DFT results

- Si(100)-(2×1), with one NH2 and one H on each dimer, and every NH2 on the same side of the row, band of the symmetric N-H stretch of weakly hydrogen-bonded NH2 bonded to Si (one mode per cell) at the reacting site after the step N-H* + SiMe3(NMe2) → N-SiMe3* + HNMe2, 1.2 nm² cell: PBEsol (remark: the product may have lower forms) wave number (harmonic) 3386 cm^-1